Calculated properties

When a pair made of antisite Ga on the As sublattice and N replacing As (Ga_{As}–N_{As}) in zinc-blende gallium(III) arsenide (space group F-43m) (charge -2) is calculated with r²SCAN (remark: such values missed their lab check, which had only other elements; one k-point can split like atoms by about 0.3 eV), the Ga 2p E_B(defective) − E_B(pristine) in the initial-state picture for an atom 1.1 Å from the defect centre is -0.71 eV, the Ga 2p E_B(defective) − E_B(pristine) in the initial-state picture for an atom 2.0 Å from the defect centre is -2.41 eV, the initial-state contribution to the Ga 2p XPS binding-energy shift from the pristine crystal, averaged over 2 atoms 2.8 Å from the defect centre is 0.03 eV, the initial-state contribution to the Ga 2p XPS binding-energy shift from the pristine crystal, averaged over 2 atoms 3.2 Å from the defect centre is -1.25 eV, the Ga 2p E_B(defective) − E_B(pristine) in the initial-state picture for an atom 3.8 Å from the defect centre is 0.00 eV and the Ga 2p E_B(defective) − E_B(pristine) in the initial-state picture for an atom 4.2 Å from the defect centre is -1.10 eV.
When As on N's site next to B on Ga's site in wurtzite GaN (space group P63mc) (charge +2) is calculated with r²SCAN (remark: such values missed their lab check, which had only other elements), the Ga 2p E_B(defective) − E_B(pristine) in the initial-state picture for an atom 3.5 Å from the defect centre is 0.84 eV, the Ga 2p E_B(defective) − E_B(pristine) in the initial-state picture for an atom 3.6 Å from the defect centre is 0.65 eV, the Ga 2p E_B(defective) − E_B(pristine) in the initial-state picture for an atom 3.8 Å from the defect centre is 0.77 eV and the Ga 2p E_B(defective) − E_B(pristine) in the initial-state picture for an atom 3.9 Å from the defect centre is 1.61 eV.